Formula, Symmetry, Case, Functional, Remark, Result
alpha-NdB₃O₆, -, self-localized hole, r2SCAN meta-GGA, -, stabilisation energy of the self-trapped state 0.61 eV; height of the level above the top of the valence band 1.97 eV; distortion energy E_dist 1.36 eV; hopping barrier 0.29 eV
NbOF₃, "Cmcm, orthorhombic", electron self-trapping, r2SCAN+rVV10, -, stabilisation energy of the self-trapped state 0.10 eV; trap level below the conduction band edge 0.77 eV; distortion energy E_dist 0.67 eV
GeP₂, "Pbam, orthorhombic", self-localized hole, r2SCAN+rVV10, no self-trapped carrier was found, stabilisation energy of the self-trapped state 0.00 eV
RhSbAs, "P2₁/c, monoclinic", self-localized hole, r2SCAN meta-GGA, no self-trapped carrier was found, stabilisation energy of the self-trapped state 0.00 eV
C₁₀H₁₀N₂S₆Zn, "C2/c, monoclinic", electron self-trapping, r2SCAN+rVV10, -, stabilisation energy of the self-trapped state 0.55 eV; trap level below the conduction band edge 1.45 eV; distortion energy E_dist 0.90 eV
Ba₂GaGeN, "P2₁/m, monoclinic", electron self-trapping, r2SCAN+rVV10, no self-trapped carrier was found, stabilisation energy of the self-trapped state 0.00 eV
Ca2PtSnO6, P21/c, self-trapped hole, r2SCAN meta-GGA, -, stabilisation energy of the self-trapped state 0.11 eV; height of the level above the top of the valence band 0.45 eV; distortion energy E_dist 0.34 eV
ordered Cd₀.₅Zn₀.₅Se, "R3m, rhombohedral", electron self-trapping, r2SCAN+rVV10, no self-trapped carrier was found, stabilisation energy of the self-trapped state 0.00 eV
ordered GaSb₀.₅P₀.₅, "I-42d, tetragonal", electron self-trapping, r2SCAN meta-GGA, no self-trapped carrier was found, stabilisation energy of the self-trapped state 0.00 eV
ordered In₀.₅Ga₀.₅N, "I-42d, tetragonal", self-localized hole, r2SCAN meta-GGA, no self-trapped carrier was found, stabilisation energy of the self-trapped state 0.00 eV
Ca₄MgSi₂N₆, "Fddd, orthorhombic", self-localized hole, r2SCAN meta-GGA, -, stabilisation energy of the self-trapped state 0.16 eV; height of the level above the top of the valence band 0.90 eV; distortion energy E_dist 0.74 eV
ordered Hg₀.₂₅Cd₀.₇₅Se, "Pmn2₁, orthorhombic", self-localized hole, r2SCAN+rVV10, no self-trapped carrier was found, stabilisation energy of the self-trapped state 0.00 eV
Sc6MoO12, R-3, self-trapped hole, r2SCAN meta-GGA, -, stabilisation energy of the self-trapped state 0.68 eV; height of the level above the top of the valence band 1.98 eV; distortion energy E_dist 1.30 eV; hopping barrier 0.18 eV
CuBO₂, "I-42d, tetragonal", electron self-trapping, r2SCAN meta-GGA, no self-trapped carrier was found, stabilisation energy of the self-trapped state 0.00 eV
ordered Cd₀.₅Zn₀.₅Te, "Cm, monoclinic", electron self-trapping, r2SCAN+rVV10, no self-trapped carrier was found, stabilisation energy of the self-trapped state 0.00 eV
Dy₂OS₂, "Pnma, orthorhombic", self-localized hole, r2SCAN meta-GGA, -, stabilisation energy of the self-trapped state 0.14 eV; height of the level above the top of the valence band 0.82 eV; distortion energy E_dist 0.68 eV
monazite-type BiPO₄, -, self-localized hole, r2SCAN meta-GGA, -, stabilisation energy of the self-trapped state 0.67 eV; height of the level above the top of the valence band 1.98 eV; distortion energy E_dist 1.31 eV
kesterite-type Cu₂ZnSnS₄, -, self-localized hole, r2SCAN meta-GGA, no self-trapped carrier was found, stabilisation energy of the self-trapped state 0.00 eV
C8H13CdCl2N5O4, P-1, self-trapped hole, r2SCAN+rVV10, -, stabilisation energy of the self-trapped state 0.51 eV; height of the level above the top of the valence band 1.13 eV; distortion energy E_dist 0.62 eV
ferroelectric BaAl₂O₄, -, electron self-trapping, r2SCAN meta-GGA, no self-trapped carrier was found, stabilisation energy of the self-trapped state 0.00 eV
InP, -, electron self-trapping, r2SCAN+rVV10, no self-trapped carrier was found, stabilisation energy of the self-trapped state 0.00 eV
Hf2TiS6, C2/m, self-trapped electron, r2SCAN+rVV10, no self-trapped carrier was found, stabilisation energy of the self-trapped state 0.00 eV
Rb₂NaHoF₆, "I4/m, tetragonal", electron self-trapping, r2SCAN meta-GGA, no self-trapped carrier was found, stabilisation energy of the self-trapped state 0.00 eV
Ba₄MgSi₂N₆, "Fddd, orthorhombic", electron self-trapping, r2SCAN meta-GGA, no self-trapped carrier was found, stabilisation energy of the self-trapped state 0.00 eV
Mg₂ZnP₂, "P3m1, trigonal", self-localized hole, r2SCAN meta-GGA, no self-trapped carrier was found, stabilisation energy of the self-trapped state 0.00 eV
Cd₃BeS₄, "P-43m, cubic", electron self-trapping, r2SCAN meta-GGA, no self-trapped carrier was found, stabilisation energy of the self-trapped state 0.00 eV
La2CuGaSe5, Cmc21, self-trapped electron, r2SCAN+rVV10, no self-trapped carrier was found, stabilisation energy of the self-trapped state 0.00 eV
1T-PtS₂, -, self-localized hole, r2SCAN+rVV10, no self-trapped carrier was found, stabilisation energy of the self-trapped state 0.00 eV
beta-K₂CO₃, -, electron self-trapping, r2SCAN meta-GGA, -, stabilisation energy of the self-trapped state 1.06 eV; trap level below the conduction band edge 3.61 eV; distortion energy E_dist 2.55 eV; hopping barrier 0.95 eV
fibrous red P, -, self-localized hole, r2SCAN+rVV10, no self-trapped carrier was found, stabilisation energy of the self-trapped state 0.00 eV
LaV₂O₆(IO₃), "Pbcm, orthorhombic", electron self-trapping, r2SCAN meta-GGA, -, stabilisation energy of the self-trapped state 0.63 eV; trap level below the conduction band edge 1.41 eV; distortion energy E_dist 0.78 eV; hopping barrier 0.14 eV
ordered Sc₀.₁₂₅Ga₀.₈₇₅N, "Cm, monoclinic", self-localized hole, r2SCAN meta-GGA, no self-trapped carrier was found, stabilisation energy of the self-trapped state 0.00 eV